DFT results

compound, space group, system, theory, remark, surface formation energy [J m-2]
monoclinic TlCdB5O10, P2_1/c, (100) facet, DFT-r2SCAN, -, 0.89
orthorhombic Pt2CuB, Immm, (010) facet, DFT-r2SCAN, -, 1.72
orthorhombic GaSbTe, Pnma, (301) facet, DFT-r2SCAN, perhaps lowered by a distortion, 0.13
rhombohedral Cu7Si6O18, R3, (12-32) facet, DFT-r2SCAN, -, 0.76
rhombohedral Ca2MgPd13Si2, R3m, (10-11) facet, DFT-r2SCAN, -, 1.36
orthorhombic KMo2O5, Pnma, (001) facet, DFT-r2SCAN, -, 0.20
tetragonal Ta2Co2GeSi, I-42d, "(111) facet, treated as non-magnetic", DFT-r2SCAN, may be polar, 2.90
cubic MgZrRh2, Fm-3m, (111) facet, DFT-r2SCAN, -, 2.16
triclinic Sr12PbBi5PtSc5O36, P1, (110) facet, DFT-r2SCAN, may be polar, 1.20
Cd14SnTe16, Cm, (130) surface, r²SCAN+rVV10, -, 0.41
cubic WGe, P2_13, (210) facet, DFT-r2SCAN, -, 1.93
RuCuAl2, P4/mmm, (110) surface, DFT-r2SCAN, -, 1.79
tetragonal Ta2NbW6Os, P4/mmm, (111) facet, DFT-r2SCAN, -, 3.38
monoclinic Ge2WO2F6, Pc, (010) facet, r²SCAN+rVV10, perhaps lowered by a distortion, 0.40
monoclinic Gd2VO2Se2, C2/m, (001) facet, DFT-r2SCAN, -, 0.63
tetragonal MnFeCo2, P4/mmm, (111) facet, DFT-r2SCAN, -, 2.64